Simulation summary

We ran r²SCAN+D4 on BiSiTe$_3$ in R$\bar{3}$ (non-spin-polarized) and found that its average volume per atom is 34.0 A^3/atom.
When trigonal Si$_3$N$_4$(10$\bar{1}$0) on a tetragonal AlGaAs$_2$(112) [zincblende (110)] substrate is calculated with r²SCAN+rVV10 with HSE06 band edges, the barrier height for holes going from Si$_3$N$_4$ to AlGaAs$_2$ is -2.30 eV and the barrier height for electrons going from AlGaAs$_2$ to Si$_3$N$_4$ is 2.09 eV.
We ran r²SCAN+rVV10 with HSE06 band edges on R-3m AgScO2(01-12) on Fd-3m Ge(100) and found that its barrier height for holes going from AgScO$_2$ to Ge is -2.36 eV and its barrier height for electrons going from Ge to AgScO$_2$ is 0.494 eV.
When a bcc Na(110)/1T-PtTe$_2$(0001) stack is calculated with r²SCAN+rVV10, the interface separation energy is 0.879 J/m^2, the shortest nearest-neighbour distance across the interface is 2.97 Å and the junction contact potential is -1.55 eV.
We ran r²SCAN+rVV10 with HSE06 band edges on trigonal SrMg$_2$Sb$_2$(10$\bar{1}$1) on a cubic CaF$_2$(110) substrate and found that its barrier height for holes going from SrMg$_2$Sb$_2$ to CaF$_2$ is 6.69 eV and its barrier height for electrons going from CaF$_2$ to SrMg$_2$Sb$_2$ is -1.51 eV.
We ran r²SCAN+rVV10 with HSE06 band edges on rhombohedral Al$_2$O$_3$(11$\bar{2}$3) on a cubic BN(100) substrate and found that its barrier height for holes going from Al$_2$O$_3$ to BN is -3.13 eV and its barrier height for electrons going from BN to Al$_2$O$_3$ is -0.722 eV.
We ran r²SCAN+rVV10 on a bcc Nb(100)/hexagonal ScAl$_3$C$_3$(10$\bar{1}$0) stack (remark: this method failed a lab check: work of separation) and found that its interface separation energy is 2.64 J/m^2.
When Sn in Cu at 650 K is calculated with DFT (r2SCAN), the free energy of grain boundary segregation is -0.601 eV, the segregation energy at the most favourable site is -1.01 eV and the ΔV per solute atom is 10.6 Å³.
We ran r²SCAN+rVV10 on a CsCl-type TmTl(100)/orthorhombic CoGe$_2$(110) stack and found that its interface separation energy is 3.44 J/m^2, its shortest nearest-neighbour distance across the interface is 2.53 Å and its junction contact potential is -1.23 eV.
When a cubic GaAs(110)/cubic Ge(110) stack is calculated with r²SCAN+rVV10, the interface separation energy is 2.10 J/m^2, the shortest nearest-neighbour distance across the interface is 2.44 Å and the interface dipole potential is -0.143 eV.
We ran HSE06 with r²SCAN's spin-orbit shift on a bilayer with HfS$_2$ on top of ZnPS$_3$ and found that its theoretical energy gap of ZnPS$_3$ is 3.43 eV and its theoretical energy gap of HfS$_2$ is 2.01 eV.
We ran r²SCAN+rVV10 on a tetragonal Ta$_2$Ni(101)/orthorhombic SrN$_6$(011) stack (remark: this method failed a lab check: work of separation) and found that its interface separation energy is 3.89 J/m^2.